DFT results

With LDA, we obtain for Fe3Co4NiB4 (Cm) a DOS within ~0.4 eV of E_F of 0.971 states/eV per atom, a spin polarization P close to the Fermi level of -38.01 % and a max. atomic spin moment m_s of 2.009 μB. Calculations on Ge substituting for Bi (GeBi) in Ba₃BiO (barium bismuth oxide) (Pm3̄m) (1 in 8) with LDA (remark: doubtful) yield a DOS within ~0.4 eV of E_F of 0.575 states/eV per atom. With r²SCAN, we obtain for a neutral vacant Ti site (VTi) (site 1 of 3) in TaTi₅O₁₂ (tantalum titanium oxide) (C2/m) (36-atom cell) a DOS within ~0.4 eV of E_F of 0.390 states/eV per atom. With GGA-PBEsol, we obtain for a neutral vacant Ba site (VBa) (site 2 of 2) in Ba₃Hf₂MoO₉ (barium hafnium molybdenum oxide) (P3̄m1) (30-atom cell) a DOS within ~0.4 eV of E_F of 0.245 states/eV per atom, a spin polarization P close to the Fermi level of 18.48 %, a total spin magnetic moment of the cell of 0.838 μB and a max. atomic spin moment m_s of 0.683 μB.